Calculated properties

compound & space group & case & theory & remark & formation energy [eV/atom] & measured \\
\hline
Sc3AlInN5 & Cm & - & DFT (PBEsol) & - & -1.39 & - \\
W3PdGe2Si3 & Fmm2 & - & TPSS & doubtful: it includes the strain energy of another functional's geometry & -0.03 & - \\
antifluorite Mg2Sn & Fm-3m & - & RPBE & doubtful: it includes the strain energy of another functional's geometry & -0.15 & formation enthalpy = -18.3 kcal/mol (298 K) \\
Zn4SeS3 & P-43m & - & MS2 & doubtful: it includes the strain energy of another functional's geometry & -0.74 & - \\
HfGeO$_{4}$ & Cmmm, #65 & - & PW91 & doubtful: it includes the strain energy of another functional's geometry & -2.46 & - \\
Ta$_{3}$CP$_{2}$ & R32, #155 & - & DFT (PBE) & - & -0.53 & - \\
Janus SnSSe & - & 2D form, 1 layer & revTPSS & doubtful: it includes the strain energy of another functional's geometry & -0.43 & - \\
ordered Hf$_{0.5}$Zr$_{0.5}$BrCl$_{3}$ & P1, #1 & - & r2SCAN meta-GGA & doubtful: it includes the strain energy of another functional's geometry & -2.02 & - \\